compound & case & functional & remark & result \\
\hline
F adatom on clean Ni(111) & 1.20/nm² coverage & r²SCAN+rVV10 & - & slab deformation energy 0.10 eV; interaction energy between the distorted adsorbate and distorted surface -4.40 eV; non-local van der Waals contribution to the adsorption energy -0.09 eV; ZPE change on adsorption 0.05 eV; highest adsorbate harmonic frequency 403 cm-1 \\
HfCp(NMe2)3 adsorbed on 4H-SiC(0001), with one OH on each top Si atom & coverage 1.02 per nm², intact & r²SCAN+rVV10 & an idealized termination & slab deformation energy 0.06 eV; energy cost of distorting the adsorbate from its free geometry to its adsorbed geometry 0.21 eV; interaction energy between the distorted adsorbate and distorted surface -1.01 eV; non-local van der Waals contribution to the adsorption energy -0.72 eV \\
H₂O on F-passivated α-Al₂O₃(11̄02) with 8.2 terminal and 8.2 bridging F per nm² & molecular adsorbate, areal density 0.82 nm⁻² & r²SCAN+rVV10 & the surface is metastable, as it has a lower form; a bond of the surface opens & slab deformation energy 0.98 eV; energy cost of distorting the adsorbate from its free geometry to its adsorbed geometry 0.06 eV; interaction energy between the distorted adsorbate and distorted surface -3.00 eV; non-local van der Waals contribution to the adsorption energy -0.09 eV; ZPE change on adsorption 0.13 eV; highest adsorbate harmonic frequency 3747 cm-1 \\
GaCl3 adsorbed on bare CoSi2(111), ending in a Si-Co-Si trilayer & coverage 0.91 per nm², intact & r²SCAN+rVV10 & partly dissociated, with a bond stretched by over 18%; at best metastable, as a reacted form is lower in r2SCAN+rVV10 & slab deformation energy 0.17 eV; energy cost of distorting the adsorbate from its free geometry to its adsorbed geometry 2.80 eV; interaction energy between the distorted adsorbate and distorted surface -5.24 eV; non-local van der Waals contribution to the adsorption energy -0.46 eV; ZPE change on adsorption 0.01 eV; highest adsorbate harmonic frequency 426 cm-1 \\
BF3 adsorbed on β-Si3N4(0001) with 6.0 F and 6.0 NH per nm² & coverage 0.67 per nm², intact & r²SCAN+rVV10 & - & slab deformation energy 0.02 eV; energy cost of distorting the adsorbate from its free geometry to its adsorbed geometry 0.02 eV; interaction energy between the distorted adsorbate and distorted surface -0.43 eV; non-local van der Waals contribution to the adsorption energy -0.17 eV; ZPE change on adsorption 0.02 eV; highest adsorbate harmonic frequency 1473 cm-1 \\
TiCl₄ adsorbate on a clean GaN(101̄0) substrate & molecular adsorbate, areal density 1.01 nm⁻² & r²SCAN+rVV10 & partly dissociated, with a bond stretched by over 18% & slab deformation energy 2.62 eV; energy cost of distorting the adsorbate from its free geometry to its adsorbed geometry 5.71 eV; interaction energy between the distorted adsorbate and distorted surface -11.84 eV; non-local van der Waals contribution to the adsorption energy -0.65 eV; ZPE change on adsorption 0.03 eV; highest adsorbate harmonic frequency 348 cm-1 \\
HF on TiN(111) with surface NH groups at full coverage in the next nitrogen lattice positions & molecular adsorbate, areal density 1.08 nm⁻² & r²SCAN+rVV10 & an idealized termination & slab deformation energy 0.15 eV; energy cost of distorting the adsorbate from its free geometry to its adsorbed geometry 0.05 eV; interaction energy between the distorted adsorbate and distorted surface -0.70 eV; non-local van der Waals contribution to the adsorption energy -0.09 eV; ZPE change on adsorption 0.07 eV; highest adsorbate harmonic frequency 3241 cm-1 \\
enol acetylacetone adsorbed on clean Ti(0001) & molecular adsorbate, areal density 0.84 nm⁻² & r²SCAN+rVV10 & the slab's magnetism is unchecked; the slab's magnetism is probably much exaggerated; at best metastable, as a reacted form is lower in r2SCAN+rVV10 & slab deformation energy 0.52 eV; energy cost of distorting the adsorbate from its free geometry to its adsorbed geometry 5.72 eV; interaction energy between the distorted adsorbate and distorted surface -10.60 eV; non-local van der Waals contribution to the adsorption energy -0.65 eV \\
GaCl₃ adsorbed on a bare NiSi(010) slab, Pnma convention with the shortest lattice constant along b & molecular adsorbate, areal density 0.89 nm⁻² & r²SCAN+rVV10 & partly dissociated, with a bond stretched by over 18%; the thin slab distorts; the surface is metastable, as it has a lower form; at best metastable, as a reacted form is lower in r2SCAN+rVV10 & slab deformation energy 0.18 eV; energy cost of distorting the adsorbate from its free geometry to its adsorbed geometry 2.40 eV; interaction energy between the distorted adsorbate and distorted surface -5.43 eV; non-local van der Waals contribution to the adsorption energy -0.44 eV; ZPE change on adsorption 0.02 eV; highest adsorbate harmonic frequency 428 cm-1 \\
CH2F2 adsorbed on amorphous HfO2 with 6.7 OH per nm² & coverage 0.84 per nm², intact & r²SCAN+rVV10 & one small patch, and a learned potential made the glass & slab deformation energy 0.08 eV; energy cost of distorting the adsorbate from its free geometry to its adsorbed geometry 0.02 eV; interaction energy between the distorted adsorbate and distorted surface -0.78 eV; non-local van der Waals contribution to the adsorption energy -0.28 eV; ZPE change on adsorption 0.04 eV; highest adsorbate harmonic frequency 3164 cm-1 \\
AlEt3 adsorbed on bare Ru(0001) & molecular adsorbate, areal density 0.99 nm⁻² & r²SCAN+rVV10 & partly dissociated, with a bond stretched by over 18% & slab deformation energy 0.27 eV; energy cost of distorting the adsorbate from its free geometry to its adsorbed geometry 3.30 eV; interaction energy between the distorted adsorbate and distorted surface -6.51 eV; non-local van der Waals contribution to the adsorption energy -0.91 eV \\
acetic acid on clean Cu(111) & molecular adsorbate, areal density 1.14 nm⁻² & r²SCAN+rVV10 & - & slab deformation energy 0.05 eV; energy cost of distorting the adsorbate from its free geometry to its adsorbed geometry 0.08 eV; interaction energy between the distorted adsorbate and distorted surface -0.80 eV; non-local van der Waals contribution to the adsorption energy -0.25 eV \\
Al(CH3)3 adsorbed on the bare MgO(100) surface & molecular adsorbate, areal density 0.71 nm⁻² & r²SCAN+rVV10 & - & slab deformation energy 0.39 eV; energy cost of distorting the adsorbate from its free geometry to its adsorbed geometry 0.61 eV; interaction energy between the distorted adsorbate and distorted surface -3.03 eV; non-local van der Waals contribution to the adsorption energy -0.37 eV \\
F adsorbed on a freestanding MoSe₂ monolayer & 0.66/nm² coverage & r²SCAN+rVV10 & - & slab deformation energy 0.03 eV; interaction energy between the distorted adsorbate and distorted surface -1.61 eV; non-local van der Waals contribution to the adsorption energy -0.07 eV; ZPE change on adsorption 0.03 eV; highest adsorbate harmonic frequency 340 cm-1 \\
NH3 adsorbed on a free monolayer of WS2 & coverage 0.72 per nm², intact & r²SCAN+rVV10 & - & slab deformation energy 0.00 eV; energy cost of distorting the adsorbate from its free geometry to its adsorbed geometry 0.00 eV; interaction energy between the distorted adsorbate and distorted surface -0.16 eV; non-local van der Waals contribution to the adsorption energy -0.10 eV; ZPE change on adsorption 0.02 eV; highest adsorbate harmonic frequency 3588 cm-1 \\
HCl adsorbed on Si(111), with one H on each top Si atom & coverage 0.87 per nm², intact & r²SCAN+rVV10 & - & slab deformation energy 0.00 eV; energy cost of distorting the adsorbate from its free geometry to its adsorbed geometry 0.00 eV; interaction energy between the distorted adsorbate and distorted surface -0.12 eV; non-local van der Waals contribution to the adsorption energy -0.07 eV; ZPE change on adsorption 0.02 eV; highest adsorbate harmonic frequency 2832 cm-1 \\
SiH2(NHtBu)2 adsorbed on a free monolayer of h-BN & molecular adsorbate, areal density 0.74 nm⁻² & r²SCAN+rVV10 & - & slab deformation energy 0.01 eV; energy cost of distorting the adsorbate from its free geometry to its adsorbed geometry 0.04 eV; interaction energy between the distorted adsorbate and distorted surface -0.66 eV; non-local van der Waals contribution to the adsorption energy -0.45 eV \\
SiH2(NMe2)2 adsorbed on bare anatase TiO2(101) & molecular adsorbate, areal density 0.86 nm⁻² & r²SCAN+rVV10 & partly dissociated, with a bond stretched by over 18% & slab deformation energy 1.95 eV; energy cost of distorting the adsorbate from its free geometry to its adsorbed geometry 3.77 eV; interaction energy between the distorted adsorbate and distorted surface -7.37 eV; non-local van der Waals contribution to the adsorption energy -0.68 eV \\
bis(1-dimethylamino-2-propoxo)nickel adsorbed on α-cristobalite SiO2(101) with 4.9 single silanols per nm² & coverage 0.61 per nm², intact & r²SCAN+rVV10 & - & slab deformation energy 0.58 eV; energy cost of distorting the adsorbate from its free geometry to its adsorbed geometry 0.12 eV; interaction energy between the distorted adsorbate and distorted surface -2.49 eV; non-local van der Waals contribution to the adsorption energy -0.60 eV \\
clean c-TaN(100) substrate, distorted, after Si₂Cl₆ adsorption & molecular adsorbate, areal density 0.65 nm⁻² & r²SCAN+rVV10 & partly dissociated, with a bond stretched by over 18%; the thin slab distorts; the surface is metastable, as it has a lower form & slab deformation energy 0.88 eV; energy cost of distorting the adsorbate from its free geometry to its adsorbed geometry 6.97 eV; interaction energy between the distorted adsorbate and distorted surface -12.91 eV; non-local van der Waals contribution to the adsorption energy -1.01 eV \\
HBr at the clean hexagonal La₂O₃(0001) surface & molecular adsorbate, areal density 0.83 nm⁻² & r²SCAN+rVV10 & at best metastable, as a reacted form is lower in r2SCAN+rVV10 & slab deformation energy 0.01 eV; energy cost of distorting the adsorbate from its free geometry to its adsorbed geometry 0.00 eV; interaction energy between the distorted adsorbate and distorted surface -0.33 eV; non-local van der Waals contribution to the adsorption energy -0.13 eV; ZPE change on adsorption 0.04 eV; highest adsorbate harmonic frequency 2542 cm-1 \\
InCl3 adsorbed on Si0.5Ge0.5(100)-(2×1), with one H on each dimer atom & coverage 0.82 per nm², intact & r²SCAN+rVV10 & one random arrangement of the alloy; at best metastable, as a reacted form is lower in r2SCAN+rVV10 & slab deformation energy 0.14 eV; energy cost of distorting the adsorbate from its free geometry to its adsorbed geometry 0.16 eV; interaction energy between the distorted adsorbate and distorted surface -1.13 eV; non-local van der Waals contribution to the adsorption energy -0.34 eV; ZPE change on adsorption 0.02 eV; highest adsorbate harmonic frequency 376 cm-1 \\
benzotriazole adsorbed on bare W(110) & molecular adsorbate, areal density 0.88 nm⁻² & r²SCAN+rVV10 & - & slab deformation energy 0.49 eV; energy cost of distorting the adsorbate from its free geometry to its adsorbed geometry 3.22 eV; interaction energy between the distorted adsorbate and distorted surface -8.00 eV; non-local van der Waals contribution to the adsorption energy -0.96 eV \\
TiCl₄ adsorption complex on an isolated two-dimensional MoS₂ single layer & molecular adsorbate, areal density 0.72 nm⁻² & r²SCAN+rVV10 & - & slab deformation energy 0.00 eV; energy cost of distorting the adsorbate from its free geometry to its adsorbed geometry 0.00 eV; interaction energy between the distorted adsorbate and distorted surface -0.41 eV; non-local van der Waals contribution to the adsorption energy -0.32 eV; ZPE change on adsorption 0.01 eV; highest adsorbate harmonic frequency 501 cm-1 \\
MeOH adsorbed on hydroxylated rutile SnO2(110), with 4.7 terminal OH and 4.7 bridging OH per nm² & molecular adsorbate, areal density 0.78 nm⁻² & r²SCAN+rVV10 & - & slab deformation energy 0.14 eV; energy cost of distorting the adsorbate from its free geometry to its adsorbed geometry 0.02 eV; interaction energy between the distorted adsorbate and distorted surface -0.83 eV; non-local van der Waals contribution to the adsorption energy -0.16 eV; ZPE change on adsorption 0.06 eV; highest adsorbate harmonic frequency 3387 cm-1 \\
NH₂ on am-InGaZnO₄ with a surface OH concentration of 6.9×10¹⁴ cm⁻² & molecular adsorbate, areal density 0.86 nm⁻² & r²SCAN+rVV10 & one small patch, and a learned potential made the glass; the surface is metastable, as it has a lower form; a bond of the surface opens & slab deformation energy 0.85 eV; energy cost of distorting the adsorbate from its free geometry to its adsorbed geometry 0.05 eV; interaction energy between the distorted adsorbate and distorted surface -1.89 eV; non-local van der Waals contribution to the adsorption energy -0.11 eV; ZPE change on adsorption 0.14 eV; highest adsorbate harmonic frequency 3513 cm-1 \\
HNEtMe adsorbed on Ir(111), with a quarter layer of O in fcc hollows (2×2) & molecular adsorbate, areal density 0.98 nm⁻² & r²SCAN+rVV10 & - & slab deformation energy 0.17 eV; energy cost of distorting the adsorbate from its free geometry to its adsorbed geometry 0.17 eV; interaction energy between the distorted adsorbate and distorted surface -2.17 eV; non-local van der Waals contribution to the adsorption energy -0.50 eV \\
H₂S on the mono-H-terminated diamond(100)-(2×1) surface, one H per dimer atom & molecular adsorbate, areal density 0.99 nm⁻² & r²SCAN+rVV10 & - & slab deformation energy 0.00 eV; energy cost of distorting the adsorbate from its free geometry to its adsorbed geometry 0.00 eV; interaction energy between the distorted adsorbate and distorted surface -0.16 eV; non-local van der Waals contribution to the adsorption energy -0.11 eV; ZPE change on adsorption 0.02 eV; highest adsorbate harmonic frequency 2702 cm-1 \\
AlCl₃ adsorbed on Cl-terminated Ge(111), with one Cl on each top Ge atom & molecular adsorbate, areal density 0.80 nm⁻² & r²SCAN+rVV10 & - & slab deformation energy 0.06 eV; energy cost of distorting the adsorbate from its free geometry to its adsorbed geometry 0.09 eV; interaction energy between the distorted adsorbate and distorted surface -0.52 eV; non-local van der Waals contribution to the adsorption energy -0.24 eV; ZPE change on adsorption 0.01 eV; highest adsorbate harmonic frequency 598 cm-1 \\
C₂H₆ on the wurtzite ZnO(101̄0) facet, hydroxylated with 3.0 terminal and 3.0 bridging OH per nm² and carrying 3.0 H₂O per nm² & molecular adsorbate, areal density 0.75 nm⁻² & r²SCAN+rVV10 & - & slab deformation energy 0.00 eV; energy cost of distorting the adsorbate from its free geometry to its adsorbed geometry 0.00 eV; interaction energy between the distorted adsorbate and distorted surface -0.30 eV; non-local van der Waals contribution to the adsorption energy -0.20 eV \\
SiMe3Cl adsorbed on a free monolayer of WSe2 & molecular adsorbate, areal density 0.66 nm⁻² & r²SCAN+rVV10 & - & slab deformation energy 0.00 eV; energy cost of distorting the adsorbate from its free geometry to its adsorbed geometry 0.00 eV; interaction energy between the distorted adsorbate and distorted surface -0.37 eV; non-local van der Waals contribution to the adsorption energy -0.29 eV \\
H₂S on the AlN(101̄0) surface, terminated by F on the outermost Al and H on the outermost N, one per atom & molecular adsorbate, areal density 1.08 nm⁻² & r²SCAN+rVV10 & - & slab deformation energy 0.03 eV; energy cost of distorting the adsorbate from its free geometry to its adsorbed geometry 0.00 eV; interaction energy between the distorted adsorbate and distorted surface -0.50 eV; non-local van der Waals contribution to the adsorption energy -0.14 eV; ZPE change on adsorption 0.06 eV; highest adsorbate harmonic frequency 2697 cm-1 \\